Q: What does PET-MAD-S 1.6 (machine-learned potential) give for BaCuAs2 in Cmcm, no. 63 (-1% biaxial strain in the (001) plane)?
A: The ΔE vs. the undeformed cell is 1.657 meV per atom and the average in-plane stress (tensile positive) is -1.190 GPa.

Task: estimate the PBEsol result for Mg5Y3 in I4/mmm.
Answer: ΔH_f -0.09 eV per atom

Task: estimate the rVV10 result for ordered Zr0.5Ti0.5Te2 in C2/m, no. 12 (at 1 GPa).
Answer: lowest ω_opt(Γ) (< 0 if imaginary) 59.95 cm^-1

Q: What does PBEsol give for YScAuAg in P4mm, no. 99?
A: The V/N is 20.8 A^3/atom.

Task: estimate the AM05 result for zinc-blende indium nitride (+1.6% biaxial strain in the (001) plane, other dimensions held).
Answer: ΔE vs. the undeformed cell 6.705 meV per atom and average in-plane stress (tensile positive) 4.059 GPa

Task: estimate the PBEsol result for Ni2PdS4 in Cmmm, no. 65 (at 12 GPa).
Answer: V/N 13.4 A^3/atom

Q: What does SCAN give for magnesium aluminate spinel (-4.5% uniaxial strain along [111])?
A: The calculated minimum direct band gap is 6.067 eV.

Task: estimate the LDA result for Ni5Al in Cmmm, no. 65.
Answer: magnetic moment per atom 0.15 μB per atom

Task: estimate the PBEsol result for V4GaSn in P4/mmm, no. 123.
Answer: lowest ω_opt(Γ) (< 0 if imaginary) 119.0 cm^-1

Q: What does r2SCAN give for ordered In0.25Ga0.75P0.5Sb0.5 in Pm, no. 6 (-4.5% uniaxial strain along [100])?
A: The density of states within about 0.2 eV of the Fermi energy is 0.039 states/eV per atom, the ΔE vs. the undeformed cell is 21.39 meV per atom and the uniaxial stress σ (positive in tension) is -6.061 GPa.

Q: What does r2SCAN give for ordered FrAu3Se1.5S0.5 in Cm, no. 8 (remark: without LO-TO splitting)?
A: The ω_max(Γ) is 324 cm^-1.

Task: estimate the r²SCAN+rVV10 result for PbSc2HfO6 in R3.
Answer: electron effective mass 1.07 m0